r2SCAN gives Au incorporated on the Ni sublattice (AuNi) (site 2 of 3) in tetragonal Ni-In-Bi compound Ni$_8$In$_2$Bi [P4/mmm] (sublattice concentration 1/32) a density of states N(E) averaged over approximately E$_F$ ± 0.4 eV of 0.864 states/eV per atom.
PBEsol gives a neutral Sc-site vacancy (VSc) (13-fold site) in monoclinic Sc-Ag-Ga compound Sc$_8$AgGa$_2$ [C2/m] (vs. pure elements, 33 atoms/cell) (remark: doubtful: a label or description may not fit the structure that was computed) an E$_f$ of 0.8 eV.
r2SCAN gives Pb incorporated on the Cu sublattice (PbCu) in monoclinic Cu$_2$HgSiS$_2$Te$_2$ [C2] (sublattice concentration 1/8) an a-axis lattice constant of 12.35 Å, a lattice constant b of 5.995 Å, a c-axis length of 5.879 Å, an average bond length at the dopant site (4 nearest neighbors) of 2.951 Å and a ΔV/V (per-atom volumes) of 4.184 %.
TM gives a (110)-oriented tetragonal Hf-Zr-Bi compound HfZrBi surface [I4mm] (slab thickness = 13.2 Å) (remark: doubtful: it includes the strain energy of another functional's geometry) a surface formation energy of 1.5 J m-2.